Computed values

Formula & Symmetry & System & experiment & Theory & Remark & Result \\
\hline
Co$_2$GaMn & Pm-3m & - & - & DFT-r2SCAN & - & theoretical density 8.612 g cm⁻³; average nearest-neighbor distance 2.472 Å; lattice parameter a 5.719 Å \\
Co2TaSi2 & I4/mmm & - & - & DFT-r2SCAN & - & theoretical density 9.461 g cm⁻³; average nearest-neighbor distance 2.317 Å; lattice parameter a 3.591 Å; unit-cell edge length c 9.665 Å; average distance from the Ta site to its 16 nearest neighbors 2.898 Å \\
Ag$_2$BeSnTe$_4$ & Ama2 & - & - & DFT-r2SCAN & - & theoretical density 5.784 g cm⁻³; average nearest-neighbor distance 2.612 Å; lattice parameter a 8.893 Å; b 8.960 Å; unit-cell edge length c 12.31 Å \\
B$_6$CaO$_{12}$Sr$_2$ & R-3 & - & - & DFT-HSE06 & - & theoretical density 3.132 g cm⁻³; average nearest-neighbor distance 1.517 Å; lattice parameter a 6.984 Å; unit-cell edge length c 17.78 Å; average distance from the Sr site to its 9 nearest neighbors 2.749 Å \\
IrMn$_7$ & Fm-3m & uniaxial strain ε = -0.5% along [001] & - & DFT-PBEsol & - & theoretical density 10.99 g cm⁻³; average nearest-neighbor distance 2.486 Å; minimum first-shell coordination distance d$_{min}$ of Ir 2.486 Å; longest Ir bond length in the first coordination shell 2.494 Å; mean transverse strain ε$_{trans}$ 0.179 % \\
CrPt2Cd & P4/mmm & - & - & DFT-r2SCAN & - & theoretical density 14.68 g cm⁻³; average nearest-neighbor distance 2.722 Å; lattice parameter a 2.847 Å; unit-cell edge length c 7.737 Å; average distance from the Cd site to its 12 nearest neighbors 2.889 Å \\
Br$_4$Cs$_3$Rb & Im-3m & - & - & DFT-PBEsol & - & theoretical density 4.464 g cm⁻³; average nearest-neighbor distance 3.648 Å; lattice parameter a 8.425 Å; average distance from the Br site to its 8 nearest neighbors 3.648 Å \\
Pt2F5 & C2/c & - & - & DFT-PBEsol & - & theoretical density 7.658 g cm⁻³; unit-cell edge length c 6.278 Å; conventional-cell β 103.3 degrees; average distance from the Pt site to its 6 nearest neighbors 2.146 Å \\
RbAu3S2 & C2/m & - & - & DFT-r2SCAN & - & theoretical density 7.302 g cm⁻³; average nearest-neighbor distance 2.487 Å; lattice parameter a 19.95 Å; b 4.425 Å; unit-cell edge length c 8.347 Å; conventional-cell β 113.9 degrees \\
CrSSe & P3m1 & - & - & r2SCAN+rVV10 & - & theoretical density 4.787 g cm⁻³; average nearest-neighbor distance 2.392 Å; lattice parameter a 3.416 Å; unit-cell edge length c 5.595 Å; average distance from the Cr site to its 6 nearest neighbors 2.421 Å \\
C6H12N4O8Ge & P-1 & - & - & rVV10 & - & theoretical density 1.833 g cm⁻³; average nearest-neighbor distance 1.176 Å; b 7.348 Å; unit-cell edge length c 12.40 Å; average distance from the Ge site to its 4 nearest neighbors 1.984 Å \\
CrF$_2$O & C2/c & - & - & DFT-r2SCAN & - & theoretical density 3.898 g cm⁻³; average nearest-neighbor distance 1.847 Å; lattice parameter a 8.352 Å; b 5.025 Å; unit-cell edge length c 5.212 Å; conventional-cell β 124.3 degrees \\
Ta$_7$Zr & P4/mmm & - & - & DFT-r2SCAN & - & theoretical density 15.14 g cm⁻³; average nearest-neighbor distance 2.873 Å; lattice parameter a 4.715 Å; unit-cell edge length c 6.697 Å; average distance from the Zr site to its 8 nearest neighbors 2.930 Å \\
Sn6H18F2N2Pd & C2/m & at 6 GPa & - & r2SCAN+rVV10 & - & theoretical density 4.782 g cm⁻³; average nearest-neighbor distance 1.589 Å; minimum first-shell coordination distance d$_{min}$ of Sn 1.694 Å; longest Sn bond length in the first coordination shell 1.705 Å; volumetric strain -28.91 % \\
FeMn$_3$Pd$_2$ & P4/mmm & - & - & DFT-PBEsol & - & theoretical density 9.226 g cm⁻³; average nearest-neighbor distance 2.540 Å; lattice parameter a 2.816 Å; unit-cell edge length c 9.836 Å; average distance from the Pd site to its 14 nearest neighbors 2.805 Å \\
CsF$_6$Rb$_2$Y & Fm-3m & - & - & DFT-HSE06 & - & theoretical density 3.453 g cm⁻³; average nearest-neighbor distance 2.496 Å; lattice parameter a 9.915 Å; average distance from the Cs site to its 6 nearest neighbors 2.797 Å \\
HfMoS$_6$Zr & P-31m & - & - & r2SCAN+D3(BJ) & - & theoretical density 4.966 g cm⁻³; average nearest-neighbor distance 2.491 Å; lattice parameter a 6.086 Å; unit-cell edge length c 11.63 Å \\
Al$_4$GaInP$_2$Sb$_4$ & Cm & - & - & DFT-HSE06 & - & theoretical density 4.320 g cm⁻³; average nearest-neighbor distance 2.520 Å; lattice parameter a 22.05 Å; b 4.227 Å; unit-cell edge length c 7.360 Å; conventional-cell β 109.5 degrees \\
Co$_3$IrTa$_2$ & R-3m & - & - & DFT-r2SCAN & - & theoretical density 14.76 g cm⁻³; average nearest-neighbor distance 2.526 Å; lattice parameter a 4.714 Å; unit-cell edge length c 12.82 Å; average distance from the Ta site to its 16 nearest neighbors 2.903 Å \\
CoGa$_4$Mn$_3$Y$_2$ & P-4m2 & - & - & DFT-r2SCAN & not the ground state & theoretical density 6.302 g cm⁻³; average nearest-neighbor distance 2.629 Å; lattice parameter a 4.000 Å; unit-cell edge length c 11.21 Å; average distance from the Ga site to its 5 nearest neighbors 2.525 Å \\
AuNb$_6$V & Amm2 & - & - & DFT-r2SCAN & - & theoretical density 9.657 g cm⁻³; average nearest-neighbor distance 2.779 Å; lattice parameter a 3.331 Å; b 9.165 Å; unit-cell edge length c 9.071 Å; average distance from the V site to its 14 nearest neighbors 2.985 Å \\
inverse Heusler CoFe$_2$Ge & - & uniaxial strain ε = +2% along [001] & - & DFT-PBEsol & - & theoretical density 9.012 g cm⁻³; average nearest-neighbor distance 2.442 Å; minimum first-shell coordination distance d$_{min}$ of Co 2.442 Å; longest Co bond length in the first coordination shell 2.442 Å; mean transverse strain ε$_{trans}$ -0.812 % \\
CoIn$_4$Ni$_2$ & R-3m & - & - & DFT-r2SCAN & - & theoretical density 8.018 g cm⁻³; average nearest-neighbor distance 2.534 Å; lattice parameter a 4.282 Å; unit-cell edge length c 24.87 Å; average distance from the In site to its first coordination shell 2.785 Å \\
AgAl$_3$CoCu & I4/mmm & - & - & DFT-r2SCAN & - & theoretical density 6.434 g cm⁻³; average nearest-neighbor distance 2.529 Å; lattice parameter a 4.107 Å; unit-cell edge length c 19.05 Å; average distance from the Cu site to its 8 nearest neighbors 2.499 Å \\
Sc4HfNi5 & P4/mmm & - & - & DFT-r2SCAN & - & theoretical density 6.886 g cm⁻³; average nearest-neighbor distance 2.710 Å; lattice parameter a 3.145 Å; unit-cell edge length c 15.89 Å; average distance from the Hf site to its 8 nearest neighbors 2.665 Å \\
AuBiCs$_2$ & Cmcm & - & - & DFT-PBEsol & - & theoretical density 6.597 g cm⁻³; average nearest-neighbor distance 3.171 Å; lattice parameter a 11.74 Å; b 7.916 Å; unit-cell edge length c 7.281 Å; average distance from the Cs site to its 15 nearest neighbors 4.220 Å \\
Mn2C & Pnnm & - & - & DFT-PBEsol & - & theoretical density 7.235 g cm⁻³; average nearest-neighbor distance 1.913 Å; lattice parameter a 4.343 Å; b 4.611 Å; unit-cell edge length c 2.793 Å; average distance from the Mn site to its 3 nearest neighbors 1.918 Å \\
AgGe$_2$Sc & P4/nmm & - & - & DFT-r2SCAN & - & theoretical density 6.836 g cm⁻³; average nearest-neighbor distance 2.787 Å; lattice parameter a 3.956 Å; unit-cell edge length c 9.256 Å; average distance from the Sc site to its 12 nearest neighbors 2.981 Å \\
AlCdNi$_2$ & P4/mmm & - & - & DFT-r2SCAN & - & theoretical density 8.073 g cm⁻³; average nearest-neighbor distance 2.521 Å; lattice parameter a 2.849 Å; unit-cell edge length c 6.508 Å; average distance from the Cd site to its 14 nearest neighbors 2.848 Å \\
Cu3Ta13 & Amm2 & - & - & DFT-r2SCAN & - & theoretical density 15.53 g cm⁻³; average nearest-neighbor distance 2.753 Å; lattice parameter a 6.615 Å; b 9.103 Å; unit-cell edge length c 9.030 Å; average distance from the Ta site to its first coordination shell 2.937 Å \\
Ni & Fm-3m & - & density 8.9 g/cm³ (cubic, 293 K), a = 3.524 Å (fcc) & DFT-PBEsol & - & theoretical density 9.387 g cm⁻³; average nearest-neighbor distance 2.449 Å; lattice parameter a 3.463 Å; average distance from the Ni site to its 12 nearest neighbors 2.449 Å \\
Hf$_2$O$_8$TiV & C222 & - & - & DFT-r2SCAN & - & theoretical density 6.437 g cm⁻³; average nearest-neighbor distance 1.961 Å; lattice parameter a 5.500 Å; b 10.04 Å; unit-cell edge length c 5.456 Å; average distance from the V site to its 6 nearest neighbors 1.951 Å \\